Relaxed structures from a DFT study of Ti on Si's site near the interface of pseudomorphic Si0.75Ge0.25 on Si(001)

They can include metastable forms and reference structures, such as a clean host or a free molecule. Learned potentials proposed many of the starting structures, and made any amorphous part.

A periodic cell (Ge30Si209Ti, charge -4), relaxed in r2SCAN:
240
Lattice="12.174 0 0 0 12.174 0 0 0 32.9198" pbc="T T T"
Si 7.912 0.597 0.689
Si 11.56 1.854 0.692
Si 3.033 3.033 0.71
Si 6.675 4.287 0.69
Ge 10.34 5.473 0.714
Si 1.824 6.685 0.709
Si 5.466 7.927 0.71
Ge 9.118 9.134 0.714
Ge 0.626 10.306 0.69
Si 4.264 11.566 0.717
Ge 0.014 0.026 2.091
Si 3.66 1.218 2.083
Ge 7.311 2.444 2.085
Si 10.969 3.633 2.109
Si 2.407 4.852 2.063
Si 6.106 6.11 2.058
Si 9.749 7.31 2.125
Si 1.232 8.479 2.114
Si 4.858 9.741 2.093
Si 8.472 10.978 2.093
Ge 4.249 5.5 3.443
Si 7.911 6.714 3.444
Si 1.868 0.613 3.472
Si 5.471 1.8 3.465
Si 9.165 3.033 3.482
Si 0.605 4.279 3.463
Si 11.581 7.897 3.482
Si 3.041 9.139 3.473
Si 6.673 10.356 3.469
Ge 10.308 11.571 3.505
Si 6.095 0.009 4.848
Si 3.618 7.324 4.848
Si 7.303 8.522 4.802
Si 10.979 9.713 4.837
Si 2.475 10.978 4.832
Si 9.726 1.249 4.902
Ge 1.217 2.439 4.874
Ge 4.877 3.631 4.884
Ge 8.537 4.883 4.863
Si 0.009 6.081 4.862
Si 7.895 0.648 6.237
Si 1.829 6.689 6.233
Ge 5.488 7.89 6.218
Ge 9.143 9.089 6.218
Ge 0.629 10.373 6.233
Si 4.27 11.622 6.213
Si 11.543 1.833 6.281
Si 3.039 3.055 6.293
Si 6.713 4.26 6.278
Si 10.389 5.472 6.263
Si 3.667 1.232 7.631
Si 7.315 2.448 7.635
Si 2.442 4.885 7.633
Si 6.095 6.061 7.64
Si 9.733 7.256 7.633
Si 1.221 8.504 7.595
Ge 4.899 9.794 7.615
Ge 8.555 10.99 7.634
Si 0.011 0.035 7.657
Si 10.97 3.659 7.65
Si 1.846 0.638 9.005
Si 5.486 1.864 8.993
Si 9.14 3.042 9.01
Si 0.629 4.275 9.013
Si 4.274 5.455 8.999
Si 7.919 6.658 8.993
Ge 11.569 7.923 9.018
Ge 3.02 9.153 9.012
Si 6.729 10.362 9.02
Si 10.394 11.592 9.049
Ge 6.133 0.037 10.389
Si 9.756 1.237 10.395
Si 1.268 2.463 10.376
Si 4.879 3.657 10.395
Si 8.512 4.854 10.374
Si 0.047 6.085 10.401
Ge 3.676 7.279 10.422
Ge 7.339 8.513 10.402
Si 10.971 9.771 10.43
Si 2.395 10.995 10.39
Si 7.97 0.639 11.799
Ge 11.613 1.834 11.787
Si 3.058 3.068 11.777
Si 6.706 4.265 11.759
Ge 10.347 5.521 11.761
Si 1.828 6.69 11.813
Si 5.517 7.885 11.81
Si 9.165 9.166 11.81
Si 0.628 10.35 11.789
Ge 4.24 11.585 11.78
Si 7.342 2.464 13.136
Si 3.625 1.25 13.161
Ge 11.008 3.709 13.243
Si 2.466 4.881 13.171
Si 6.125 6.068 13.161
Si 9.753 7.345 13.177
Si 1.26 8.536 13.156
Ge 4.888 9.715 13.206
Si 8.55 10.984 13.168
Si 0.025 12.148 13.174
Si 1.843 0.574 14.526
Ge 5.498 1.826 14.535
Si 9.11 3.092 14.545
Si 4.295 5.481 14.525
Si 7.943 6.7 14.521
Si 10.376 11.556 14.533
Si 0.694 4.365 14.617
Ge 11.596 7.967 14.576
Si 3.036 9.11 14.592
Si 6.754 10.357 14.558
Ge 9.716 1.224 15.903
Ge 1.256 2.439 15.907
Si 4.898 3.683 15.92
Si 8.563 4.907 15.921
Si 3.699 7.275 15.924
Si 7.374 8.519 15.891
Si 2.398 10.948 15.936
Si 6.083 12.139 15.935
Si 11.003 9.812 15.976
Ge 0.168 6.209 16.116
Si 5.549 7.905 17.223
Si 7.886 0.581 17.306
Si 11.542 1.91 17.283
Si 3.104 3.032 17.296
Si 6.732 4.273 17.276
Si 10.369 5.522 17.318
Si 9.166 9.126 17.279
Si 4.248 11.507 17.272
Si 0.652 10.283 17.382
Si 2.07 6.883 17.576
Si 12.136 0.09 18.57
Si 3.647 1.173 18.625
Si 7.304 2.426 18.638
Si 6.095 6.083 18.632
Si 4.719 9.615 18.599
Si 8.473 10.909 18.647
Si 10.954 3.697 18.677
Si 2.487 4.842 18.651
Si 9.778 7.335 18.686
Si 2.625 8.647 19.384
Si 11.68 7.953 19.919
Ti 0.701 10.214 19.907
Si 1.809 0.631 20.002
Si 5.471 1.791 19.99
Si 9.13 3.023 20.008
Si 0.628 4.295 20.01
Si 4.294 5.417 20.02
Si 7.923 6.685 19.987
Si 6.585 10.273 19.955
Si 10.331 11.535 19.986
Si 3.548 7.304 21.195
Si 12.149 6.134 21.334
Si 7.255 8.492 21.336
Si 6.078 12.127 21.327
Si 9.751 1.189 21.361
Si 1.198 2.446 21.354
Si 4.882 3.602 21.369
Si 8.514 4.856 21.36
Si 10.892 9.653 21.419
Si 2.462 10.937 21.37
Si 5.376 7.902 22.623
Si 7.898 0.584 22.699
Si 11.56 1.821 22.728
Si 3.03 3.041 22.715
Si 6.689 4.246 22.723
Si 10.348 5.468 22.701
Si 1.818 6.689 22.681
Si 9.05 9.121 22.739
Si 4.258 11.57 22.719
Si 0.584 10.349 22.752
Si 6.033 6.099 24.03
Si 4.835 9.712 24.049
Si 3.624 1.217 24.078
Si 7.294 2.413 24.072
Si 10.941 3.647 24.078
Si 2.412 4.877 24.063
Si 9.721 7.287 24.069
Si 1.197 8.501 24.057
Si 8.496 10.959 24.096
Si 12.149 12.172 24.091
Si 1.805 0.605 25.444
Si 5.461 1.817 25.433
Si 9.118 3.024 25.436
Si 0.595 4.258 25.433
Si 4.237 5.476 25.426
Si 7.873 6.689 25.408
Si 11.55 7.9 25.43
Si 3.014 9.121 25.425
Si 6.658 10.333 25.428
Si 10.329 11.562 25.452
Si 9.725 1.211 26.813
Si 1.204 2.435 26.801
Si 4.854 3.649 26.789
Si 8.494 4.861 26.779
Si 12.154 6.077 26.797
Si 3.632 7.3 26.792
Si 7.286 8.51 26.789
Si 10.946 9.726 26.794
Si 2.417 10.947 26.794
Si 6.061 12.162 26.797
Si 10.324 5.463 28.149
Si 7.892 0.597 28.161
Si 11.556 1.825 28.167
Si 3.032 3.045 28.159
Si 6.678 4.253 28.156
Si 1.809 6.693 28.157
Si 5.461 7.903 28.153
Si 9.116 9.122 28.153
Si 0.596 10.34 28.159
Si 4.238 11.561 28.164
Si 3.639 1.22 29.525
Si 7.286 2.425 29.525
Si 10.941 3.648 29.53
Si 2.426 4.873 29.522
Si 6.068 6.079 29.52
Si 9.721 7.291 29.514
Si 1.21 8.518 29.523
Si 4.86 9.731 29.516
Si 8.51 10.949 29.525
Si 12.17 12.17 29.523
Si 1.818 0.608 30.89
Si 5.463 1.825 30.896
Si 9.114 3.033 30.889
Si 0.603 4.262 30.884
Si 4.245 5.48 30.895
Si 7.894 6.692 30.878
Si 11.553 7.901 30.871
Si 3.041 9.123 30.885
Si 6.682 10.345 30.884
Si 10.343 11.567 30.881
Si 1.213 2.438 32.249
Si 8.488 4.862 32.234
Si 0.014 6.094 32.24
Si 7.269 8.511 32.24
Si 10.948 9.73 32.214
Si 2.469 10.959 32.237
Si 9.737 1.213 32.256
Si 4.85 3.652 32.261
Si 3.644 7.304 32.266
Si 6.081 12.169 32.257

A periodic cell (Ge30Si209Ti, charge -4), relaxed in r2SCAN:
240
Lattice="12.174 0 0 0 12.174 0 0 0 32.9198" pbc="T T T"
Si 7.915 0.596 0.685
Si 11.564 1.852 0.691
Si 3.039 3.028 0.707
Si 6.679 4.283 0.687
Ge 10.341 5.471 0.713
Si 1.829 6.68 0.708
Si 5.469 7.922 0.706
Ge 9.12 9.132 0.713
Ge 0.628 10.305 0.69
Si 4.27 11.562 0.714
Ge 0.009 0.023 2.091
Si 3.657 1.213 2.083
Ge 7.309 2.441 2.084
Si 10.968 3.631 2.107
Si 2.404 4.846 2.062
Si 6.105 6.105 2.056
Si 9.748 7.308 2.124
Si 1.228 8.476 2.112
Si 4.854 9.735 2.091
Si 8.471 10.976 2.09
Ge 4.245 5.5 3.442
Si 7.907 6.716 3.441
Si 1.86 0.615 3.473
Si 5.466 1.802 3.466
Si 9.161 3.034 3.48
Si 0.598 4.28 3.464
Si 11.575 7.898 3.483
Si 3.034 9.14 3.474
Si 6.668 10.357 3.466
Ge 10.3 11.572 3.503
Si 6.083 0.008 4.848
Si 3.604 7.323 4.85
Si 7.294 8.524 4.798
Si 10.969 9.714 4.835
Si 2.459 10.979 4.835
Si 9.716 1.249 4.9
Ge 1.201 2.439 4.877
Ge 4.863 3.631 4.886
Ge 8.529 4.885 4.858
Si 12.172 6.082 4.864
Si 7.882 0.651 6.234
Si 1.813 6.694 6.237
Ge 5.474 7.897 6.214
Ge 9.131 9.093 6.215
Ge 0.61 10.379 6.236
Si 4.254 11.628 6.214
Si 11.524 1.836 6.282
Si 3.02 3.061 6.296
Si 6.702 4.267 6.272
Si 10.374 5.477 6.264
Si 3.645 1.239 7.636
Si 7.298 2.455 7.63
Si 2.417 4.889 7.638
Si 6.074 6.068 7.638
Si 9.715 7.26 7.634
Si 1.199 8.51 7.598
Ge 4.873 9.797 7.615
Ge 8.539 10.993 7.633
Si 12.165 0.041 7.659
Si 10.95 3.662 7.651
Si 1.821 0.647 9.011
Si 5.467 1.881 8.992
Si 9.117 3.049 9.012
Si 0.599 4.283 9.018
Si 4.25 5.47 9
Si 7.897 6.668 8.992
Ge 11.545 7.93 9.021
Ge 2.992 9.162 9.017
Si 6.706 10.371 9.014
Si 10.372 11.598 9.052
Ge 6.113 0.051 10.379
Si 9.729 1.242 10.396
Si 1.24 2.472 10.38
Si 4.852 3.676 10.397
Si 8.48 4.863 10.373
Si 0.017 6.09 10.404
Ge 3.642 7.287 10.429
Ge 7.304 8.522 10.399
Si 10.947 9.778 10.435
Si 2.367 11.004 10.397
Si 7.94 0.648 11.801
Ge 11.582 1.843 11.79
Si 3.026 3.099 11.776
Si 6.675 4.285 11.771
Ge 10.31 5.533 11.76
Si 1.79 6.701 11.817
Si 5.478 7.905 11.816
Si 9.13 9.176 11.804
Si 0.602 10.353 11.8
Ge 4.219 11.611 11.769
Si 3.616 1.282 13.14
Si 7.304 2.474 13.139
Ge 10.968 3.719 13.242
Si 2.416 4.896 13.183
Si 6.082 6.097 13.175
Si 9.698 7.357 13.174
Si 1.223 8.533 13.171
Ge 4.867 9.753 13.201
Si 8.524 10.995 13.172
Si 12.167 12.152 13.179
Si 1.821 0.651 14.496
Si 9.077 3.085 14.545
Si 4.254 5.485 14.538
Si 7.891 6.725 14.547
Si 10.349 11.558 14.547
Ge 5.459 1.852 14.552
Si 0.638 4.364 14.628
Ge 11.547 7.941 14.566
Si 3.02 9.115 14.56
Si 6.729 10.38 14.566
Ge 9.711 1.235 15.916
Ge 1.212 2.462 15.941
Si 8.46 4.883 15.909
Si 3.613 7.242 15.919
Si 7.314 8.552 15.926
Si 2.392 11.052 15.881
Si 6.067 12.164 15.938
Si 4.823 3.696 15.959
Si 10.985 9.79 15.955
Ge 0.05 6.172 16.119
Si 5.473 7.926 17.246
Si 7.874 0.595 17.308
Si 11.551 1.826 17.326
Si 6.659 4.282 17.293
Si 10.269 5.44 17.276
Si 9.158 9.111 17.277
Si 0.651 10.266 17.331
Si 4.237 11.644 17.313
Si 3.002 3.178 17.351
Ti 2.905 9.064 17.364
Si 1.398 7.165 17.953
Si 7.284 2.439 18.646
Si 6.034 6.105 18.641
Si 9.723 7.261 18.641
Si 8.56 10.943 18.628
Si 0.044 12.146 18.598
Si 3.627 1.293 18.66
Si 10.936 3.649 18.662
Si 2.318 5.035 18.7
Si 4.92 9.802 18.709
Si 11.754 7.705 19.753
Si 2.975 9.075 19.914
Si 1.835 0.58 20.004
Si 5.472 1.831 20.015
Si 9.125 3.003 20.009
Si 0.597 4.197 20.049
Si 4.221 5.484 20.017
Si 7.891 6.673 19.986
Si 6.766 10.341 20.014
Si 10.413 11.51 19.97
Si 11.095 9.586 21.18
Si 9.761 1.156 21.343
Si 3.647 7.329 21.343
Si 2.494 10.901 21.306
Si 1.216 2.374 21.376
Si 4.864 3.657 21.364
Si 8.513 4.844 21.355
Si 12.155 6.035 21.361
Si 7.321 8.486 21.366
Si 6.093 12.164 21.356
Si 9.231 9.081 22.625
Si 0.644 10.299 22.647
Si 7.933 0.575 22.709
Si 11.566 1.78 22.727
Si 3.045 3.019 22.719
Si 6.694 4.243 22.723
Si 10.343 5.442 22.724
Si 1.829 6.666 22.696
Si 5.477 7.897 22.716
Si 4.269 11.544 22.707
Si 8.57 10.899 24.026
Si 0.011 12.109 24.047
Si 3.667 1.192 24.071
Si 7.315 2.405 24.07
Si 10.956 3.615 24.079
Si 2.437 4.849 24.07
Si 6.093 6.074 24.078
Si 9.751 7.282 24.064
Si 1.232 8.495 24.053
Si 4.885 9.723 24.072
Si 1.832 0.573 25.416
Si 5.489 1.802 25.432
Si 9.134 3.013 25.442
Si 0.614 4.235 25.433
Si 4.266 5.454 25.432
Si 7.924 6.682 25.431
Si 11.581 7.891 25.425
Si 3.053 9.109 25.424
Si 6.731 10.317 25.408
Si 10.364 11.531 25.424
Si 9.748 1.183 26.793
Si 1.223 2.402 26.785
Si 4.881 3.629 26.792
Si 8.527 4.848 26.793
Si 0.007 6.065 26.793
Si 3.659 7.284 26.789
Si 7.316 8.502 26.795
Si 10.965 9.711 26.794
Si 2.446 10.933 26.789
Si 6.108 12.142 26.78
Si 3.052 3.021 28.149
Si 4.275 11.545 28.147
Si 7.919 0.587 28.155
Si 11.574 1.806 28.156
Si 6.699 4.245 28.158
Si 10.351 5.458 28.156
Si 1.835 6.679 28.155
Si 5.484 7.895 28.15
Si 9.138 9.114 28.161
Si 0.619 10.33 28.154
Si 3.663 1.199 29.515
Si 7.306 2.413 29.517
Si 10.961 3.633 29.524
Si 2.442 4.851 29.514
Si 6.085 6.069 29.518
Si 9.738 7.282 29.519
Si 1.225 8.507 29.52
Si 4.878 9.719 29.512
Si 8.528 10.941 29.525
Si 0.011 12.156 29.52
Si 1.837 0.597 30.884
Si 5.48 1.816 30.89
Si 9.127 3.028 30.883
Si 0.619 4.251 30.883
Si 4.26 5.467 30.888
Si 7.904 6.686 30.878
Si 11.566 7.896 30.873
Si 3.057 9.114 30.882
Si 6.695 10.338 30.881
Si 10.355 11.563 30.881
Si 1.222 2.425 32.248
Si 8.495 4.855 32.231
Si 0.02 6.084 32.241
Si 7.277 8.505 32.239
Si 10.954 9.724 32.216
Si 2.475 10.95 32.237
Si 9.745 1.209 32.255
Si 4.86 3.641 32.256
Si 3.651 7.293 32.261
Si 6.089 12.161 32.252

A periodic cell (Ge30Si209Ti, charge -4), relaxed in r2SCAN:
240
Lattice="12.174 0 0 0 12.174 0 0 0 32.9198" pbc="T T T"
Si 7.91 0.6 0.69
Si 11.562 1.854 0.692
Si 3.035 3.031 0.711
Si 6.673 4.288 0.692
Ge 10.341 5.476 0.714
Si 1.827 6.684 0.708
Si 5.463 7.927 0.71
Ge 9.118 9.137 0.715
Ge 0.628 10.306 0.689
Si 4.264 11.565 0.717
Ge 0.01 0.024 2.088
Si 3.657 1.214 2.08
Ge 7.305 2.444 2.081
Si 10.964 3.632 2.106
Si 2.404 4.849 2.06
Si 6.101 6.109 2.054
Si 9.744 7.311 2.121
Si 1.228 8.475 2.11
Si 4.854 9.738 2.088
Si 8.468 10.979 2.089
Ge 4.244 5.498 3.435
Si 7.903 6.712 3.434
Si 1.862 0.61 3.465
Si 5.464 1.797 3.457
Si 9.158 3.032 3.474
Si 0.6 4.277 3.456
Si 11.576 7.895 3.476
Si 3.035 9.135 3.464
Si 6.665 10.354 3.458
Ge 10.302 11.57 3.497
Si 6.084 0.003 4.835
Si 3.606 7.319 4.836
Si 7.29 8.518 4.785
Si 10.967 9.709 4.828
Si 2.464 10.972 4.819
Si 9.714 1.245 4.89
Ge 1.204 2.434 4.863
Ge 4.867 3.626 4.872
Ge 8.525 4.88 4.851
Si 12.171 6.077 4.853
Si 7.881 0.642 6.219
Si 1.817 6.683 6.22
Ge 5.475 7.887 6.199
Ge 9.127 9.079 6.2
Ge 0.617 10.367 6.221
Si 4.256 11.618 6.196
Si 11.529 1.826 6.267
Si 3.026 3.052 6.277
Si 6.7 4.256 6.262
Si 10.374 5.466 6.25
Si 12.166 0.027 7.64
Si 3.649 1.226 7.61
Si 7.299 2.44 7.612
Si 10.952 3.651 7.633
Si 2.424 4.878 7.618
Si 6.077 6.057 7.618
Si 9.715 7.248 7.616
Si 1.202 8.496 7.582
Ge 4.877 9.786 7.595
Ge 8.532 10.976 7.607
Si 1.829 0.632 8.983
Si 5.468 1.86 8.964
Si 9.119 3.031 8.985
Si 0.607 4.268 8.995
Si 4.259 5.452 8.976
Si 7.897 6.649 8.969
Ge 11.547 7.915 9.001
Ge 3.001 9.145 8.996
Si 6.704 10.355 8.993
Si 10.366 11.572 9.015
Si 8.486 4.841 10.342
Ge 6.104 0.032 10.355
Si 9.719 1.208 10.351
Si 1.246 2.454 10.351
Si 4.868 3.654 10.362
Si 0.018 6.073 10.382
Ge 3.653 7.268 10.404
Ge 7.309 8.503 10.368
Si 10.942 9.761 10.408
Si 2.371 10.988 10.368
Ge 11.576 1.789 11.729
Si 3.047 3.069 11.738
Si 6.69 4.256 11.736
Ge 10.31 5.508 11.734
Si 7.931 0.634 11.766
Si 1.801 6.674 11.79
Si 5.495 7.875 11.788
Si 9.126 9.16 11.776
Si 0.6 10.342 11.763
Ge 4.216 11.582 11.754
Si 3.612 1.262 13.121
Si 7.317 2.454 13.117
Si 2.44 4.863 13.143
Si 6.102 6.056 13.14
Si 9.696 7.338 13.14
Si 1.229 8.525 13.119
Si 8.502 10.979 13.128
Ge 10.945 3.645 13.162
Ge 4.867 9.711 13.177
Si 0.002 12.135 13.153
Si 1.837 0.596 14.48
Ge 5.473 1.83 14.516
Si 9.083 3.072 14.529
Si 0.629 4.245 14.5
Si 4.274 5.475 14.502
Si 7.901 6.703 14.52
Ge 11.549 7.946 14.506
Si 3.008 9.104 14.546
Si 6.721 10.356 14.542
Si 10.319 11.562 14.48
Ge 9.719 1.22 15.901
Ge 1.223 2.415 15.911
Si 4.862 3.678 15.914
Si 8.51 4.888 15.901
Ge 0.019 6.057 15.913
Si 3.658 7.278 15.883
Si 7.308 8.522 15.898
Si 10.918 9.789 15.882
Si 2.431 10.973 15.86
Si 6.077 12.15 15.917
Si 0.558 10.483 17.173
Si 7.878 0.596 17.295
Si 11.544 1.855 17.32
Si 3.077 3.023 17.302
Si 6.689 4.271 17.271
Si 10.315 5.478 17.287
Si 1.895 6.631 17.279
Si 5.474 7.909 17.255
Si 9.127 9.137 17.271
Si 4.247 11.538 17.265
Si 3.663 1.187 18.638
Si 7.292 2.438 18.638
Si 6.055 6.083 18.636
Si 9.695 7.299 18.637
Ti 1.174 8.577 18.639
Si 4.885 9.731 18.631
Si 8.529 10.953 18.646
Si 12.171 0.03 18.651
Si 10.933 3.672 18.656
Si 2.434 4.83 18.656
Si 1.834 0.601 20.005
Si 5.475 1.82 20.007
Si 9.117 3.036 20.01
Si 0.594 4.259 20.009
Si 4.242 5.475 20.01
Si 7.875 6.689 19.994
Si 6.705 10.345 19.995
Si 10.356 11.554 20.004
Si 11.448 7.862 20.074
Si 3.125 9.149 20.064
Si 9.739 1.205 21.364
Si 1.213 2.427 21.361
Si 4.863 3.649 21.369
Si 8.512 4.868 21.364
Si 12.154 6.063 21.395
Si 3.661 7.298 21.392
Si 7.295 8.518 21.369
Si 10.941 9.733 21.388
Si 2.458 10.964 21.39
Si 6.084 12.167 21.369
Si 7.911 0.601 22.73
Si 11.563 1.816 22.727
Si 3.034 3.046 22.731
Si 6.691 4.257 22.732
Si 1.817 6.697 22.733
Si 9.115 9.138 22.745
Si 0.611 10.342 22.726
Si 10.337 5.448 22.75
Si 5.483 7.899 22.753
Si 4.262 11.59 22.756
Si 3.654 1.236 24.105
Si 7.3 2.429 24.091
Si 10.948 3.626 24.105
Si 2.428 4.872 24.09
Si 6.095 6.079 24.105
Si 9.736 7.296 24.09
Si 1.214 8.52 24.091
Si 4.864 9.741 24.092
Si 8.506 10.955 24.106
Si 0 12.163 24.088
Si 1.82 0.612 25.448
Si 0.604 4.255 25.45
Si 11.562 7.908 25.448
Si 3.036 9.132 25.447
Si 5.475 1.837 25.461
Si 9.125 3.025 25.461
Si 4.255 5.476 25.45
Si 7.919 6.687 25.461
Si 6.681 10.349 25.461
Si 10.347 11.56 25.452
Si 6.074 0.002 26.819
Si 9.736 1.205 26.821
Si 1.216 2.433 26.81
Si 4.868 3.657 26.82
Si 8.522 4.858 26.819
Si -0.001 6.081 26.807
Si 3.647 7.304 26.806
Si 7.301 8.518 26.815
Si 10.955 9.733 26.808
Si 2.43 10.958 26.806
Si 7.904 0.603 28.178
Si 11.566 1.825 28.174
Si 3.04 3.045 28.174
Si 6.691 4.261 28.182
Si 10.35 5.468 28.173
Si 1.824 6.696 28.168
Si 5.471 7.909 28.171
Si 9.129 9.129 28.174
Si 0.608 10.346 28.167
Si 4.248 11.569 28.178
Si 3.648 1.222 29.538
Si 7.294 2.43 29.538
Si 10.957 3.647 29.544
Si 2.435 4.872 29.531
Si 6.076 6.086 29.535
Si 9.732 7.296 29.529
Si 1.22 8.521 29.53
Si 4.866 9.736 29.526
Si 8.516 10.954 29.538
Si 0.004 12.171 29.532
Si 1.825 0.608 30.895
Si 5.468 1.827 30.904
Si 9.122 3.04 30.896
Si 0.615 4.261 30.894
Si 4.25 5.48 30.899
Si 7.9 6.699 30.888
Si 11.563 7.905 30.878
Si 3.047 9.123 30.89
Si 6.684 10.349 30.892
Si 10.35 11.572 30.888
Si 8.489 4.867 32.241
Si 0.019 6.094 32.242
Si 7.27 8.515 32.247
Si 10.951 9.732 32.218
Si 2.472 10.959 32.237
Si 9.739 1.217 32.26
Si 1.218 2.435 32.253
Si 4.853 3.652 32.264
Si 3.647 7.303 32.265
Si 6.081 12.17 32.261
